Computed values

S substituting for Sc at the Σ3 (112)[1-10] symmetric tilt grain boundary in L12 Al3Sc, 1.22 solute atoms per nm² | DFT (r2SCAN) | shortest S-Al distance: 2.40 Å | shortest S-Sc distance: 2.56 Å | Bader charge of the S solute: -1.65 e | expansion normal to the boundary, relative to the clean one: 0.11 Å